Relaxed structures from a DFT study of an ordered monolayer of the carboxylic acid C12H24O3 (R-COOH → RCOO* + H*, R = 11-hydroxyundecyl, H* on a surface anion) on bare monoclinic ZrO2(-111)

They can include metastable forms, forms that only their symmetry keeps from distorting, and reference structures, such as a clean host or a free molecule. Many lattices were held, and may come from another functional. Learned potentials proposed many of the starting structures, and made any amorphous part.

A slab (24 C, 48 H, 30 O and 12 Zr atoms), relaxed in rev-vdW-DF2 with the first 12 atoms held:
114
Lattice="6.3199 3.705 0 -5.6504 3.705 0 0 0 48" pbc="T T F"
O -3.968 3.232 1
O 5.032 4.147 1.446
O -1.214 4.237 1.537
Zr -2.443 2.347 1.899
O 2.582 4.364 1.926
O 1.8 2.027 2.142
Zr 3.832 2.599 2.155
Zr 0.589 0.353 2.428
Zr 0.657 3.833 2.431
O 0.226 5.848 2.948
O -0.562 2.257 3.149
O -3.377 3.098 3.498
O 3.773 2.972 4.141
O 1.047 3.918 4.525
O 0.242 0.306 4.753
Zr -0.111 5.781 5.082
O -1.401 4.165 5.215
Zr -0.27 2.313 5.319
Zr -3.357 3.568 5.506
O -2.216 1.727 5.615
Zr 2.818 3.849 5.779
O 1.799 1.88 6.053
O 1.669 5.686 6.313
O 4.507 2.899 6.674
O -0.226 2.775 7.384
O -2.997 3.694 7.716
O 2.458 3.738 7.917
Zr 1.48 1.773 8.186
O 0.19 0.186 8.303
Zr 2.005 5.761 8.487
Zr 4.554 3.37 8.713
O 0.042 5.164 8.775
Zr -1.252 3.555 9.028
O -2.294 1.649 9.156
O -2.437 5.449 9.51
O 0.5 2.565 9.869
H -2.658 5.423 10.578
O 1.792 6.307 10.579
H 0.47 2.337 10.815
O 5.3 3.304 10.806
O -1.413 3.546 11.279
C 0.752 6.592 11.279
O -2.865 5.148 11.923
C -2.074 4.181 12.175
H 1.188 4.258 12.624
H 2.672 5.198 12.667
C 0.874 6.394 12.768
C 1.665 5.128 13.113
H -4.936 3.584 13.174
H -0.141 6.382 13.199
H -1.522 1.673 13.445
H -0.053 2.646 13.517
C -1.885 3.802 13.632
C -1.068 2.549 13.943
H -2.893 3.728 14.079
H -1.431 4.684 14.121
H 2.117 2.759 14.475
H 3.584 3.727 14.545
C 1.763 4.889 14.616
C 2.566 3.639 14.973
H 0.747 4.808 15.05
H 2.22 5.772 15.104
H 5.692 3.886 15.418
H 0.848 1.151 15.453
C -0.976 2.319 15.457
C -0.176 1.084 15.871
H -1.998 2.243 15.877
H -0.529 3.214 15.932
H -2.664 4.971 16.404
H -1.179 5.926 16.432
C 2.66 3.405 16.479
C 3.453 2.157 16.865
H 1.639 3.334 16.902
H 3.117 4.292 16.96
H 0.906 6.171 17.347
C -0.091 0.899 17.389
H -3.932 3.419 17.395
H -1.116 0.845 17.806
H 0.369 1.796 17.844
C -4.957 3.361 17.811
H -1.752 3.523 18.318
H -0.274 4.485 18.34
C -2.091 5.659 18.376
H 2.542 1.889 18.808
H 4.021 2.85 18.831
C -1.291 4.419 18.775
H 1.787 4.725 19.221
H 3.26 5.688 19.25
C 1.449 6.86 19.325
C 2.249 5.611 19.696
H 0.429 6.785 19.748
H -4.416 4.042 19.803
H -0.836 2.082 20.225
H 0.644 3.046 20.237
C -1.185 4.223 20.289
C -0.373 2.982 20.666
H -2.202 4.144 20.718
H -0.739 5.119 20.755
H 4.236 4.277 20.945
H 2.822 3.231 21.05
C 2.395 5.362 21.198
C 3.276 4.142 21.478
H -3.481 2.551 21.676
H 1.396 5.245 21.658
C -0.262 2.792 22.167
O 0.401 1.524 22.434
H -1.266 2.789 22.631
H 0.31 3.618 22.623
H 5.541 3.666 22.802
C 3.611 3.897 22.95
O 4.793 3.1 23.104
H 0.849 1.587 23.298
H 2.8 3.348 23.458
H 3.725 4.864 23.482

A slab (24 C, 48 H, 30 O and 12 Zr atoms), relaxed in rev-vdW-DF2 with the first 12 atoms held:
114
Lattice="6.3199 3.705 0 -5.6504 3.705 0 0 0 48" pbc="T T F"
O -3.968 3.232 1
O 5.032 4.147 1.446
O -1.214 4.237 1.537
Zr -2.443 2.347 1.899
O 2.582 4.364 1.926
O 1.8 2.027 2.142
Zr 3.832 2.599 2.155
Zr 0.589 0.353 2.428
Zr 0.657 3.833 2.431
O 0.226 5.848 2.948
O -0.562 2.257 3.149
O -3.377 3.098 3.498
O 3.777 2.986 4.147
O 1.057 3.927 4.527
O 0.242 0.313 4.755
Zr -0.113 5.783 5.081
O -1.409 4.169 5.169
Zr -0.27 2.323 5.319
Zr -3.363 3.584 5.497
O -2.209 1.73 5.642
Zr 2.817 3.849 5.793
O 1.795 1.892 6.071
O 1.658 5.691 6.33
O 4.513 2.861 6.701
O -0.172 2.925 7.352
O -3.011 3.68 7.645
O 2.447 3.783 7.929
Zr 1.515 1.793 8.23
O 0.179 0.208 8.324
Zr 2.074 5.816 8.469
Zr 4.53 3.372 8.731
Zr -1.274 3.605 8.94
O -2.247 1.669 9.057
O 0.202 5.227 9.172
O -2.334 5.449 9.275
O 0.432 2.579 9.903
O -4.04 3.175 10.459
H 0.184 1.989 10.639
H 0.29 5.251 10.632
O -1.896 3.45 11.103
O 4.679 3.473 11.07
C -3.138 3.379 11.349
O 0.186 5.338 11.693
C -0.574 6.368 11.943
H 0.329 1.18 12.443
H 1.865 2.061 12.474
C -3.587 3.613 12.772
C 1.307 1.236 12.955
H 2.093 6.475 13.079
H 2.968 4.078 13.277
H -1.826 1.239 13.412
C 4.706 2.797 13.399
H -2.688 3.611 13.409
H -1.522 5.594 13.654
C 3.948 4.06 13.786
H -0.009 6.409 13.982
H -0.618 2.861 14.212
H 0.926 3.698 14.297
C 1.086 1.539 14.438
C 0.359 2.853 14.731
H 0.527 0.704 14.902
H 2.068 1.55 14.952
C 3.769 4.155 15.305
H 2.046 5.462 15.298
H -2.728 2.6 15.386
H 3.222 3.266 15.671
H 4.765 4.11 15.79
C 3.049 5.421 15.765
H -1.586 4.352 16.132
C 0.156 3.065 16.233
H -0.052 5.224 16.197
C -0.587 4.348 16.611
H -0.389 2.197 16.651
H 1.144 3.06 16.735
H -3.648 3.989 17.25
H 1.15 6.808 17.245
C 2.904 5.546 17.281
H -2.412 1.829 17.748
C -4.157 3.113 17.694
H 2.377 4.66 17.682
H 3.104 2.013 18.105
H 4.596 2.953 18.097
C -0.747 4.514 18.124
H -1.243 3.617 18.538
C -1.528 5.761 18.54
H 0.257 4.541 18.591
H -0.444 0.782 19.11
H 1.03 1.743 19.051
C -4.282 3.318 19.203
C 0.57 0.869 19.55
H -3.275 3.377 19.658
H 1.557 6.139 19.663
H 3.611 4.364 19.974
H 2.161 3.359 20.097
C -1.629 5.94 20.058
C 3.201 3.463 20.463
H -2.055 5.033 20.523
H -0.608 6.035 20.476
H -1.465 2.148 20.817
H -0.094 3.252 20.805
C 0.435 1.157 21.047
C -0.492 2.347 21.303
H 1.433 1.326 21.49
H 0.032 0.261 21.558
C 3.189 3.694 21.969
H 4.22 3.764 22.349
H 1.594 4.841 22.301
O 2.563 4.948 22.333
H 2.708 2.855 22.503
C -0.778 2.66 22.773
H -2.711 2.907 22.764
O -1.935 3.491 22.921
H 0.062 3.205 23.241
H -0.899 1.721 23.348

A slab (24 C, 48 H, 30 O and 12 Zr atoms), relaxed in rev-vdW-DF2 with the first 12 atoms held:
114
Lattice="6.3199 3.705 0 -5.6504 3.705 0 0 0 48" pbc="T T F"
O -3.968 3.232 1
O 5.032 4.147 1.446
O -1.214 4.237 1.537
Zr -2.443 2.347 1.899
O 2.582 4.364 1.926
O 1.8 2.027 2.142
Zr 3.832 2.599 2.155
Zr 0.589 0.353 2.428
Zr 0.657 3.833 2.431
O 0.226 5.848 2.948
O -0.562 2.257 3.149
O -3.377 3.098 3.498
O 3.758 2.96 4.138
O 1.046 3.897 4.527
O 0.257 0.323 4.756
Zr -0.106 5.776 5.064
O -1.398 4.166 5.242
Zr -0.272 2.313 5.333
Zr -3.362 3.559 5.519
O -2.219 1.721 5.575
Zr 2.809 3.863 5.778
O 1.803 1.877 6.145
O 1.647 5.685 6.303
O 4.529 2.936 6.626
O -0.262 2.771 7.413
O -2.993 3.507 7.697
O 2.543 3.86 7.934
Zr 1.431 1.751 8.255
O 0.183 0.172 8.41
Zr 4.533 3.248 8.647
Zr 2.02 5.783 8.554
O 0.076 5.19 8.676
Zr -1.25 3.691 9.019
O -2.398 5.448 9.164
O -2.088 1.597 9.43
O 0.477 2.665 9.937
H -2.014 1.405 10.391
O -3.75 3.412 10.351
H 0.946 3.252 10.567
O 1.894 5.076 10.83
O 4.766 2.995 10.943
O -1.116 4.449 11.191
C 2.236 6.242 11.229
C -1.086 5.64 11.641
H -0.003 0.624 12.438
H 1.591 1.365 12.389
C -4.028 2.925 12.671
C 0.994 0.598 12.911
H -2.957 2.946 12.956
C -1.26 5.798 13.15
H 2.674 3.412 13.186
H 4.224 4.248 13.21
H 1.809 5.847 13.273
H -1.784 4.902 13.52
C 3.692 3.372 13.619
H -0.245 5.751 13.59
H -0.863 2.179 14.232
H 0.663 3.06 14.215
C 0.878 0.909 14.398
C 0.141 2.212 14.698
H -5.298 3.781 14.905
H -3.764 4.643 14.856
C 3.618 3.475 15.149
H 1.861 4.733 15.235
H 3.383 5.625 15.22
H 3.117 2.578 15.558
H 4.644 3.459 15.566
C 2.891 4.729 15.642
H -1.783 3.677 16.124
H -0.283 4.606 16.113
C 0.004 2.458 16.198
C -0.769 3.722 16.568
H -0.491 1.583 16.662
H 1.013 2.502 16.653
H -3.792 3.318 17.123
C 2.816 4.879 17.164
H 1.03 6.097 17.165
H 2.332 3.988 17.604
H 3.839 4.905 17.586
C 2.054 6.138 17.587
H -1.232 6.047 18.036
C -0.881 3.913 18.08
H -2.704 5.077 18.086
H -1.342 3.011 18.525
H 0.137 3.972 18.513
C -1.678 5.146 18.499
H 0.926 1.075 18.944
H 5.784 3.803 19.019
C 1.958 6.358 19.098
C -5.171 3.902 19.449
H -3.348 2.73 19.534
H 1.496 5.473 19.577
H 3.488 3.756 19.932
C -1.75 5.334 20.015
H 2.04 2.749 20.059
C 3.08 2.855 20.423
H -0.722 5.44 20.413
H -2.16 4.428 20.496
H -1.542 1.492 20.725
H -0.166 2.587 20.697
C 0.353 0.491 20.946
C -0.565 1.688 21.202
H -4.297 4.36 21.386
H 0.616 7.01 21.463
C 3.07 3.087 21.928
H 1.498 4.281 22.193
H 4.101 3.141 22.312
O 2.466 4.351 22.292
H 2.574 2.257 22.461
C -0.839 2.012 22.672
H -2.771 2.279 22.676
O -1.987 2.856 22.82
H 0.009 2.552 23.131
H -0.966 1.078 23.255

A slab (12 C, 24 H, 27 O and 12 Zr atoms), relaxed in rev-vdW-DF2 with the first 12 atoms held:
75
Lattice="6.3199 3.705 0 -5.6504 3.705 0 0 0 48" pbc="T T F"
O -3.968 3.232 1
O 5.032 4.147 1.446
O -1.214 4.237 1.537
Zr -2.443 2.347 1.899
O 2.582 4.364 1.926
O 1.8 2.027 2.142
Zr 3.832 2.599 2.155
Zr 0.589 0.353 2.428
Zr 0.657 3.833 2.431
O 0.226 5.848 2.948
O -0.562 2.257 3.149
O -3.377 3.098 3.498
O 3.768 2.963 4.14
O 1.049 3.917 4.525
O 0.244 0.312 4.753
Zr -0.097 5.776 5.055
O -1.397 4.167 5.224
Zr -0.273 2.313 5.347
Zr -3.361 3.573 5.515
O -2.221 1.722 5.617
Zr 2.791 3.859 5.775
O 1.8 1.872 6.09
O 1.654 5.7 6.325
O 4.533 2.913 6.641
O -0.212 2.811 7.395
O -2.997 3.647 7.711
O 2.443 3.758 7.88
Zr 1.515 1.775 8.261
O 0.236 0.171 8.487
Zr 2.075 5.76 8.535
Zr 4.553 3.3 8.602
O 0.126 5.197 8.946
Zr -1.255 3.621 9.015
O -2.212 1.554 9.105
O -2.345 5.489 9.357
O 0.477 2.632 9.915
O -3.995 2.734 10.622
H 0.386 2.239 10.801
O -1.886 3.288 11.162
C -2.941 2.6 11.347
H 2.395 3.733 11.27
H 1.477 1.477 12.237
C 2.324 4.175 12.281
H 1.317 4.626 12.337
H 4.4 4.822 12.446
C 3.386 5.26 12.44
C 1.377 1.995 13.212
H 0.381 2.482 13.222
H 3.457 2.582 13.209
C 2.466 3.064 13.321
H 0.94 6.861 13.284
H -3.035 2.07 13.414
C 1.446 0.945 14.322
H 2.451 3.502 14.338
C -5.35 3.637 14.282
H -3.234 4.123 14.253
H -0.121 4.803 14.293
H -0.663 0.466 14.394
H -1.132 2.719 15.176
H 1.452 1.454 15.305
C -0.096 5.265 15.299
H 2.021 5.721 15.286
H -1.054 5.809 15.405
C 1.06 6.263 15.363
C -1.146 3.134 16.201
H -2.125 3.629 16.326
H 0.962 3.648 16.271
C -0.018 4.157 16.351
H 1.076 6.744 16.362
O 4.2 4.765 16.89
H -0.07 1.48 17.082
C -1.051 1.983 17.183
H 4.312 3.972 17.445
H -0.046 4.603 17.364
H -1.136 2.355 18.223

A slab (12 C, 24 H, 27 O and 12 Zr atoms), relaxed in rev-vdW-DF2 with the first 12 atoms held:
75
Lattice="6.3199 3.705 0 -5.6504 3.705 0 0 0 48" pbc="T T F"
O -3.968 3.232 1
O 5.032 4.147 1.446
O -1.214 4.237 1.537
Zr -2.443 2.347 1.899
O 2.582 4.364 1.926
O 1.8 2.027 2.142
Zr 3.832 2.599 2.155
Zr 0.589 0.353 2.428
Zr 0.657 3.833 2.431
O 0.226 5.848 2.948
O -0.562 2.257 3.149
O -3.377 3.098 3.498
O 3.767 2.962 4.141
O 1.048 3.916 4.525
O 0.243 0.311 4.752
Zr -0.099 5.776 5.056
O -1.396 4.167 5.228
Zr -0.274 2.311 5.345
Zr -3.362 3.572 5.515
O -2.223 1.722 5.614
Zr 2.791 3.858 5.776
O 1.8 1.872 6.09
O 1.653 5.699 6.324
O 4.533 2.915 6.644
O -0.213 2.802 7.393
O -3.007 3.65 7.709
O 2.437 3.752 7.881
Zr 1.51 1.775 8.263
O 0.229 0.177 8.505
Zr 2.072 5.757 8.532
Zr 4.547 3.297 8.607
O 0.123 5.19 8.934
Zr -1.26 3.613 9.007
O -2.221 1.56 9.092
O -2.348 5.48 9.355
O 0.481 2.639 9.948
O -4.055 2.73 10.619
H 0.321 2.135 10.767
O -1.94 3.318 11.124
H 4.837 4.346 11.325
C -3.071 2.831 11.439
H 0.141 5.942 11.899
H -1.59 5.684 12.084
H 2.548 3.971 12.162
C 4.691 4.032 12.378
C -0.73 6.23 12.514
C -3.264 2.275 12.825
C 3.291 4.456 12.823
H -0.863 0.879 12.96
H 0.657 4.102 13.183
H 2.032 6.197 13.159
H -2.557 2.75 13.517
H -0.941 3.662 13.727
H 3.099 4.091 13.847
C -0.072 4.286 13.992
C -0.481 5.758 13.952
H 1.548 2.166 14.328
H 0.321 6.378 14.402
H -1.374 5.923 14.586
H -0.007 1.718 15.047
C 0.908 2.315 15.221
C 0.526 3.794 15.308
H -2.854 4.008 15.347
H 1.422 4.395 15.561
H -4.405 3.391 15.938
H -0.193 3.943 16.136
C -3.544 4.028 16.209
C 1.64 1.761 16.443
H 2.511 2.404 16.674
O -2.396 2.089 16.992
H 0.975 1.81 17.328
C -2.834 3.403 17.394
H -1.914 1.679 17.733
H -1.967 4.026 17.692
H -3.518 3.334 18.263

A slab (12 C, 24 H, 27 O and 12 Zr atoms), relaxed in rev-vdW-DF2 with the first 12 atoms held:
75
Lattice="6.3199 3.705 0 -5.6504 3.705 0 0 0 48" pbc="T T F"
O -3.968 3.232 1
O 5.032 4.147 1.446
O -1.214 4.237 1.537
Zr -2.443 2.347 1.899
O 2.582 4.364 1.926
O 1.8 2.027 2.142
Zr 3.832 2.599 2.155
Zr 0.589 0.353 2.428
Zr 0.657 3.833 2.431
O 0.226 5.848 2.948
O -0.562 2.257 3.149
O -3.377 3.098 3.498
O 3.765 2.956 4.142
O 1.048 3.914 4.525
O 0.244 0.31 4.752
Zr -0.099 5.774 5.056
O -1.395 4.167 5.24
Zr -0.273 2.309 5.345
Zr -3.363 3.568 5.516
O -2.225 1.721 5.605
Zr 2.791 3.857 5.778
O 1.801 1.867 6.093
O 1.652 5.698 6.325
O 4.546 2.932 6.644
O -0.219 2.776 7.395
O -3.019 3.643 7.716
O 2.435 3.743 7.88
Zr 1.508 1.769 8.267
Zr 2.069 5.742 8.542
O 0.241 0.166 8.577
Zr 4.549 3.289 8.609
O 0.112 5.176 8.901
Zr -1.265 3.606 9.005
O -2.214 1.556 9.069
O -2.349 5.478 9.357
O 0.488 2.658 9.946
O 2.247 6.227 10.69
H 0.357 2.178 10.783
O -1.985 3.271 11.091
C -3.016 2.597 11.413
H 4.863 4.25 11.639
H 3.252 3.501 11.736
C 3.992 4.095 12.307
H 0.112 5.712 12.414
C 3.383 5.47 12.665
H -1.455 5.007 12.801
H 2.385 5.341 13.108
C -0.648 5.638 13.217
H -2.285 2.273 13.391
H 1.18 3.512 13.373
C 4.458 3.326 13.542
H -0.389 2.898 13.882
H 5.238 3.92 14.055
C 0.456 3.53 14.212
H 3.629 3.244 14.268
H 2.254 1.409 14.411
C -0.036 4.96 14.444
H 0.807 5.577 14.813
H 0.675 0.848 14.981
C 1.548 1.466 15.262
H -0.776 4.957 15.268
H -2.221 3.132 15.44
C 1.095 2.913 15.458
H 1.959 3.529 15.775
H -3.793 2.497 15.945
H 0.369 2.949 16.292
C -2.953 3.138 16.266
C -3.445 4.565 16.504
H -2.598 5.206 16.818
O 4.475 4.898 17.095
H 1.48 0.874 17.341
C -2.301 2.505 17.479
H -1.45 3.126 17.822
H 4.911 4.48 17.86
H -3.027 2.433 18.314
